Calculated properties

Compound	Case	Functional	Size of the largest atomic moment that opposes the main one (in its PAW sphere) [μB]	Size of the largest atomic moment (in its PAW sphere) [μB]
one Se atom on free-standing graphene with a six-atom hole (one ring)	at its landing site	rev-vdW-DF2 on r2SCAN+rVV10 geometries	0.51	0.51
one He atom on free-standing monolayer 1H-MoS2 with two neighbouring S vacancies in the upper face	activated complex for permeation	RPBE-D3(0) on r2SCAN+rVV10 geometries	0.47	0.47